{"formula": "monoclinic Cr3Se4", "xc": "r2SCAN", "Drude plasma energy ħΩ_p [eV]": 1.65, "RMS Fermi velocity [×10⁵ m/s]": 2.73, "resistivity–mean free path product (ρλ) [×10⁻¹⁶ Ω m²]": 55.3, "ω_p,min [eV]": 1.33, "largest intraband plasma frequency [eV]": 1.93, "resistivity–mean free path product along the best axis [×10⁻¹⁶ Ω m²]": 44.3}